## ordered Mg2Si0.5Ge0.5O4 (F-43m), -1.5% isotropic strain within the (001) plane
HSE06 results
density: 4.070 g/cm³
mean distance to the nearest neighbour: 1.798 Å
shortest distance from Si to its first shell of neighbours: 1.665 Å
longest distance from Si to its first shell of neighbours: 1.665 Å
strain normal to the (001) plane: 1.138 %

## Ti5Se6 (R-3m)
r2SCAN+rVV10 results
density: 5.634 g/cm³
mean distance to the nearest neighbour: 2.560 Å
lattice constant a: 3.653 Å
lattice constant c: 54.55 Å
mean distance from the Ti site to its 6 nearest neighbours: 2.598 Å

## VCrMnGe (F-43m), uniaxial [110] strain of -1.2%
PBEsol results
remark: doubtful
density: 8.047 g/cm³
mean distance to the nearest neighbour: 2.479 Å
shortest distance from Cr to its first shell of neighbours: 2.480 Å
longest distance from Cr to its first shell of neighbours: 2.501 Å
mean transverse strain: 0.382 %

## Mo3Au5 (Cmmm)
r2SCAN results
density: 15.60 g/cm³
mean distance to the nearest neighbour: 2.703 Å
lattice constant a: 7.872 Å
lattice constant b: 8.605 Å
lattice constant c: 4.001 Å
mean distance from the Mo site to its 12 nearest neighbours: 2.891 Å

## ordered Hg0.5Zn0.5Se (Cm), Pm configuration, 50% heteroatomic pairs
HSE06 results
density: 6.707 g/cm³
mean distance to the nearest neighbour: 2.522 Å

## Al4N2PAs (Pmm2)
r2SCAN+D3(BJ) results
density: 2.513 g/cm³
mean distance to the nearest neighbour: 1.920 Å
lattice constant a: 3.433 Å
lattice constant b: 7.452 Å
lattice constant c: 6.247 Å
mean distance from the Al site to its first shell of neighbours: 1.847 Å

## Ir5Al (P4/mmm)
PBEsol results
density: 18.96 g/cm³
mean distance to the nearest neighbour: 2.644 Å
lattice constant a: 3.296 Å
lattice constant c: 7.963 Å
mean distance from the Ir site to its 10 nearest neighbours: 2.676 Å

## Ir2Cu2Al3 (I4mm)
r2SCAN results
density: 10.74 g/cm³
mean distance to the nearest neighbour: 2.531 Å
lattice constant a: 2.991 Å
lattice constant c: 20.47 Å
mean distance from the Ir site to its 8 nearest neighbours: 2.592 Å

## CrFe3PtNi (Pm)
PBEsol results
remark: doubtful
density: 11.15 g/cm³
mean distance to the nearest neighbour: 2.408 Å
lattice constant a: 4.192 Å
lattice constant b: 2.746 Å
lattice constant c: 6.198 Å
β of the conventional cell: 99.08 °

## TaZr2Ru4Ge2Si2 (Immm)
r2SCAN results
density: 9.338 g/cm³
mean distance to the nearest neighbour: 2.519 Å
lattice constant a: 3.846 Å
lattice constant b: 6.751 Å
lattice constant c: 13.27 Å
mean distance from the Ta site to its 6 nearest neighbours: 2.766 Å

## Pb2SnCdTe4 (R-3m)
r2SCAN results
density: 7.387 g/cm³
mean distance to the nearest neighbour: 3.160 Å
lattice constant a: 4.515 Å
lattice constant c: 44.16 Å
mean distance from the Cd site to its 6 nearest neighbours: 3.083 Å

## Sc2MnRu3 (P-3m1)
r2SCAN results
density: 8.066 g/cm³
mean distance to the nearest neighbour: 2.660 Å
lattice constant a: 4.430 Å
lattice constant c: 5.427 Å
mean distance from the Ru site to its first shell of neighbours: 2.848 Å